Calculated properties

Calculations on Ti3Co4 in I4/mmm with SevenNet-l3i5 (machine-learned potential) (remark: doubtful: it relaxed to a cell whose proportions differ from the given one's by over 8%) yield an E$_{form}$ of -0.28 eV per atom. Calculations on intermetallic Ag$_{7}$Ga$_{2}$ in No. 164 (uniaxial strain ∥ [0001]: +1%) with r2SCAN-L yield a DOS near E$_{F}$ (about ±0.2 eV) of 0.281 states/eV per atom, a strain energy of 0.763 meV atom⁻¹ and a uniaxial tensile stress (negative in compression) of 0.884 GPa. Calculations on TaV2Ni6Cd3 in Cmmm with PET-OMat-S (machine-learned potential) yield a min. optical phonon freq. at Γ (imag. as negative) of 77.34 cm⁻¹. With r²SCAN, we obtain for In2AlP3 in Imm2 (on the lattice of In2AlAs3) an electron effective mass m* of 0.09 m₀. With DD-RSH-CAM, we obtain for C$_{4}$Cl$_{6}$ in No. 12 (pressure: 3 GPa) a computed energy gap of 7.14 eV. Calculations on NaScS2 in P63/mmc with RPA@r2SCAN yield an E$_{form}$ of -2.09 eV per atom. With SOGGA11, we obtain for Sr$_{2}$ZrSnO$_{6}$ (strontium zirconium tin oxide) in No. 12 (cell parameters taken from Sr$_{2}$ZrTiO$_{6}$) a computed energy gap of 4.67 eV. With r²SCAN, we obtain for La$_{4}$As$_{2}$SSe$_{2}$ in No. 12 (uniaxial strain ∥ [010]: +2%) a V/N of 29.4 Å^3/atom.